First-principles data

crystal & case & functional & remark & Bader charge on Te at the site of attack [e] & Bader charge q(O) of the leaving atom [e] & Bader charge q of the N from the incoming molecule [e] & AIM charge on the hydrogen atom being transferred [e] \\
\hline
glassy TeO$_{2}$ & reaction Te-O + NH3 → Te-NH2 + H-O of one molecule with one Te-O bond, at the transition state for a single 2.12 Å bond picked because its product lies low, with 4 O on the attacked Te and 2 Te on the leaving O at 141° to the bond & r2SCAN+rVV10 & a learned potential made the glass; the highest of 2 saddles & 2.37 & -1.12 & -1.26 & 0.43 \\